First-principles data

RPBE ΔSCF on r2SCAN+rVV10 geometries run on pristine Mo(110), N atom (bonded to N and O, and to 2 Mo of the surface) of intact adsorbed N2O, coverage = 0.89/nm2 (remark: at best metastable, as a reacted form is lower) finished: N 1s binding energy (referenced to the Fermi level, calibrated to one measured line) = 399.86 eV
PBE0-D3(BJ)//ωB97X-D3(BJ) run on electron-induced heterolytic cleavage TiF4 → TiF3⁺ + F⁻ in the gas phase (remark: not checked against measurements) finished: thermochemical threshold at 0 K = 11.74 eV
r2SCAN+rVV10 run on clean Si0.5Ge0.5(001)-(2×1), coherently strained to the Si lattice constant (−2.0%), reaction Si2H6(g) → Si2H5* + H* (dissociative adsorption) at the two atoms of one dimer (bare Si and bare Si), 2.36 nm² slab cell (remark: this method missed its lab check on barriers; one random arrangement of the alloy) finished: Ea from the adsorbed state = 0.15 eV, relative energy of the transition state (zero = separated reactants) = -0.46 eV, Ea,rev = 2.09 eV, Ea,overall (largest energy increase from any state to a later one) = 0.15 eV
rev-vdW-DF2//r2SCAN+rVV10 run on methylated a-SiO2 slab modeling SiOCH, bearing 2.8 Si-CH3 groups and 1.4 OH groups per nm², reaction O-H* + HfCp(OMe)3 → O-Hf(OMe)3* + CpH (HfCp(OMe)3 = (cyclopentadienyl)trimethoxohafnium), lateral cell area: 1.45 nm² (remark: r2SCAN+rVV10 missed its lab check on barriers; one patch of a glass that a learned potential made; the slab may have a lower form) finished: activation barrier relative to the adsorbed state = 0.89 eV, ΔETS (vs. separated reactants) = -0.03 eV
LDA run on rs-MgO (16-f.u. supercell, 4 Mg replaced with Be), one quasi-random cell, (001) film at +2% biaxial strain, space group P1, pseudocubic axes a ≤ b, single domain at 0 K and fixed strain (remark: not checked against measurements; r2SCAN+rVV10 misses the rise in permittivity seen in real (Be,Mg)O films) finished: large-signal out-of-plane permittivity over ±1 MV/cm = 8.88, out-of-plane induced polarization at 1 MV/cm = 0.70 μC/cm², capacitive energy density at 1 MV/cm (E ⊥ film plane) = 0.35 J/cm³
r2SCAN+rVV10 run on otherwise adsorbate-free Si(001) 2×1 surface with one P atom in the subsurface directly under the adsorption site, reaction BH2* → BH* + H* (decomposition of an adsorbed fragment; the group's H moves to a surface Si atom that is three or more bonds from its site, and its B atom bonds to a surface Si atom that is two bonds from its site) at the two atoms of one dimer (Si-BH2 and Si-H), 2.36 nm² slab cell (remark: the surface rearranged as it relaxed) finished: length of the newly formed H-Si bond in the product = 1.49 Å, length of the newly formed B-Si bond in the product = 2.06 Å
PBE0-D3(BJ)//ωB97X-D3(BJ) run on the product complex of the gas-phase ligand exchange Ir(C2H4)2Cp + Al(CH3)3 → Ir(C2H4)2(CH3) + Al(CH3)2Cp, singlet (remark: not checked against measurements) finished: enthalpy minus the summed enthalpies of the isolated reactants, all at 298 K = 18.4 kJ mol⁻¹
HSE06 run on CH3 substituting for S in freestanding monolayer 2H-MoS2 (remark: the same atoms are lower as another defect; the spin is unsure; such sites, shapes and spins missed their lab check) finished: M_tot (spin only, q = -1) = 2 μB
optB86b-vdW run on 4-layer stack of InSe in AbbA BccB AbbA BccB stacking, anion positions in capital letters, lowest atomic plane first (remark: not checked against measurements) finished: a (fixed at the monolayer value) = 4.022 Å, per-interface interlayer cohesive energy = 18.83 meV Å⁻², ΔV (top vacuum − bottom vacuum) = -8.3 mV, P_2D (out of plane, positive upward) = -0.073 pC/m
LDA run on wurtzite AlN with In on 8.33% of the cation sites, stress-free, one quasi-random Al44In4N48 cell finished: stiffened longitudinal acoustic velocity along c = 10.14 km/s
rev-vdW-DF2 run on reaction TiCpCl3* + Si* → TiCpCl2* + SiCl* on Si-terminated C49-TiSi2(021) (axes a < c < b) (remark: this method puts whole depositions too far uphill; the surface itself rearranges) finished: energy of reaction with all species adsorbed separately = -1.77 eV
HISS run on N_O in amorphous In-Ga oxide (In:Ga = 1:2), on a threefold-coordinated O site with Ga (1.84, 1.88 Å) and In (2.17 Å) neighbors in the pristine host (remark: a learned potential made the glass; not checked against measurements, and a related check on crystals missed; a single hole may be bound too weakly; one site in one model) finished: (0/-) CTL below the CBM = 1.15 eV, (0/-) CTL above the VBM = 2.57 eV